First-principles data

DD-RSH-CAM predicts that Te on Zn's site in CdZnTe2 (Cm) (site 2a at 0.49 0 0.49) has a transition level above valence band (+2/+1) of 0.29 eV, a transition level below conduction band (+2/+1) of 1.97 eV, a transition level above valence band (+1/0) of 0.59 eV, a transition level below conduction band (+1/0) of 1.66 eV, a transition level above valence band (0/-1) of 1.42 eV and a transition level below conduction band (0/-1) of 0.84 eV.
r2SCAN gives the (10-10) hexagonal MnNiGe surface (P63/mmc) (top layer NiGe, then 2 Mn) a surface energy of 1.76 J/m2.
HSE06 predicts that the (1 0 1) tetragonal Ga4SnSb2Se surface (I-42m) (top layer Ga, then Se, from the bulk band edges) has an ionization energy of 4.60 eV.
r2SCAN+rVV10 predicts that the (1 1 0) tetragonal Rb2HgSnTe4 surface (I-42m) (top layer half a layer of Rb, then Te) has an outer atoms move out from slab middle (Rb) of -0.28 Å.